* CHNH* → CH* + NH* reaction on nickel-terminated δ-Ni2Si(100) (axes b < a < c): harmonic transition-state theory on optB88-vdW//rev-vdW-DF2 (remark: the same calculation in rev-vdW-DF2 missed its lab check on barriers) decadic logarithm of the forward rate coefficient in s⁻¹ at 200 °C -1.9, decadic logarithm of the forward rate coefficient in s⁻¹ at 300 °C 0.7, decadic logarithm of the forward rate coefficient in s⁻¹ at 400 °C 2.6, base-10 logarithm of the per-site reverse rate constant in s⁻¹ at 300 °C and unit coverages 4.5
* c-C5* → CCCCC* step on the Mo (110) facet, ring-C5: a ring of bare carbon atoms: harmonic transition-state theory on optB88-vdW//rev-vdW-DF2 (remark: the same calculation in rev-vdW-DF2 missed its lab check on barriers) decadic logarithm of the forward rate coefficient in s⁻¹ at 200 °C 9.5, decadic logarithm of the forward rate coefficient in s⁻¹ at 300 °C 10.2, decadic logarithm of the forward rate coefficient in s⁻¹ at 400 °C 10.6, base-10 logarithm of the reverse reaction rate constant in s⁻¹ at 300 °C -1.5
* reaction SiH4* + Cl* → SiH3* + HCl* on Rh(111) precovered with 4.0 Cl per nm², 1.01 nm² cell: harmonic transition-state theory on r2SCAN+rVV10//rev-vdW-DF2 (remark: the same calculation in rev-vdW-DF2 missed its lab check on clean surfaces' barriers; an adsorbed state may be short-lived; it may split as it lands; the saddle has no imaginary mode on a rigid slab; a lower path, on which other bonds change too, may exist; DFT didn't follow the whole path; the slab's lower magnetic state isn't used) log10(k_f/s⁻¹) at 200 °C, per site at unit coverages 9.5, log10(k_f/s⁻¹) at 300 °C, per site at unit coverages 10.0, log10(k_f/s⁻¹) at 400 °C, per site at unit coverages 10.3
* reaction Mo((CH3)3CN)2(N(CH3)2)(NH)* → Mo((CH3)3CN)2(HN(CH3)2)N* on Mo/N-terminated β-Mo2N(001): harmonic transition-state theory on RPBE//rev-vdW-DF2 (remark: the program warned about an electronic state; a much lower path may exist) decadic logarithm of the forward rate coefficient in s⁻¹ at 200 °C -3.5, decadic logarithm of the forward rate coefficient in s⁻¹ at 300 °C -0.5, decadic logarithm of the forward rate coefficient in s⁻¹ at 400 °C 1.6, base-10 logarithm of the reverse reaction rate constant in s⁻¹ at 300 °C 6.9
* surface step TiH(CH3)Cl2* + H* → Ti(CH3)Cl2* + H2* on γ-TiAl(110) terminated by Al: harmonic transition-state theory on optB88-vdW//rev-vdW-DF2 (remark: the same calculation in rev-vdW-DF2 missed its lab check on barriers; the saddle is only one stage's, and another may be higher; DFT didn't follow the whole path) log10(k_f/s⁻¹) at 200 °C, per site at unit coverages -2.6, log10(k_f/s⁻¹) at 300 °C, per site at unit coverages 0.2, log10(k_f/s⁻¹) at 400 °C, per site at unit coverages 2.3, base-10 logarithm of the per-site reverse rate constant in s⁻¹ at 300 °C and unit coverages 5.7
* Ti(NH2)F4(a) → Ti(NH2)F3(a) + F(a) on TiN(100)-N/Ti: harmonic transition-state theory on RPBE//rev-vdW-DF2 decadic logarithm of the forward rate coefficient in s⁻¹ at 200 °C -1.2, decadic logarithm of the forward rate coefficient in s⁻¹ at 300 °C 1.3, decadic logarithm of the forward rate coefficient in s⁻¹ at 400 °C 3.0, base-10 logarithm of the per-site reverse rate constant in s⁻¹ at 300 °C and unit coverages 0.8
* the reaction CHCHCCH2O* + O* → CCHCCH2O* + OH* on Ru(10-11): harmonic transition-state theory on RPBE//rev-vdW-DF2 log10(k_f/s⁻¹) at 200 °C, per site at unit coverages -0.7, log10(k_f/s⁻¹) at 300 °C, per site at unit coverages 1.7, log10(k_f/s⁻¹) at 400 °C, per site at unit coverages 3.4, base-10 logarithm of the per-site reverse rate constant in s⁻¹ at 300 °C and unit coverages 6.0
* CH3N(CH2)CH2CHN(CH3)CH3(a) → CH3N(CH2)CH2CHN(CH2)CH3(a) + H(a) on CoSi(100)-Co/Si: harmonic transition-state theory on rev-vdW-DF2 (remark: this method missed its lab check on barriers) decadic logarithm of the forward rate coefficient in s⁻¹ at 200 °C 6.6, decadic logarithm of the forward rate coefficient in s⁻¹ at 300 °C 7.8, decadic logarithm of the forward rate coefficient in s⁻¹ at 400 °C 8.7, base-10 logarithm of the per-site reverse rate constant in s⁻¹ at 300 °C and unit coverages 10.2
* the reaction C2H5* + O* → C2H4* + OH* on Ir(111): harmonic transition-state theory on r2SCAN+rVV10//rev-vdW-DF2 (remark: the same calculation in rev-vdW-DF2 missed its lab check on barriers) log10(k_f/s⁻¹) at 200 °C, per site at unit coverages 0.8, log10(k_f/s⁻¹) at 300 °C, per site at unit coverages 2.8, log10(k_f/s⁻¹) at 400 °C, per site at unit coverages 4.2, base-10 logarithm of the per-site reverse rate constant in s⁻¹ at 300 °C and unit coverages 2.4
* reaction Al(C2H5)2(Cp)* → Al(C2H5)2* + (Cp)* on Al/Sc-terminated Al3Sc(111): harmonic transition-state theory on r2SCAN+rVV10//rev-vdW-DF2 (remark: the same calculation in rev-vdW-DF2 missed its lab check on barriers) decadic logarithm of the forward rate coefficient in s⁻¹ at 200 °C 10.3, decadic logarithm of the forward rate coefficient in s⁻¹ at 300 °C 10.9, decadic logarithm of the forward rate coefficient in s⁻¹ at 400 °C 11.3, base-10 logarithm of the per-site reverse rate constant in s⁻¹ at 300 °C and unit coverages 1.8, log10 of the reactive uptake coefficient per gas-surface collision at T = 300 °C 0.0
* reaction Rh(CH2CHCH)* → Rh* + CH2CHCH* on Si-terminated MnP-type RhSi(011) (axes b < a < c): harmonic transition-state theory on rev-vdW-DF2 (remark: this method missed its lab check on barriers; DFT didn't follow the whole path) decadic logarithm of the forward rate coefficient in s⁻¹ at 200 °C 8.3, decadic logarithm of the forward rate coefficient in s⁻¹ at 300 °C 9.1, decadic logarithm of the forward rate coefficient in s⁻¹ at 400 °C 9.7, base-10 logarithm of the per-site reverse rate constant in s⁻¹ at 300 °C and unit coverages 11.5
* the reaction Rh(Me-amd)(CO)* → Rh(Me-amd)* + CO* on Al/Rh-terminated RhAl(110), Me-amd: N,N'-dimethylacetamidinate: harmonic transition-state theory on r2SCAN+rVV10//rev-vdW-DF2 (remark: the same calculation in rev-vdW-DF2 missed its lab check on barriers) decadic logarithm of the forward rate coefficient in s⁻¹ at 200 °C 4.6, decadic logarithm of the forward rate coefficient in s⁻¹ at 300 °C 6.1, decadic logarithm of the forward rate coefficient in s⁻¹ at 400 °C 7.1, base-10 logarithm of the per-site reverse rate constant in s⁻¹ at 300 °C and unit coverages 10.8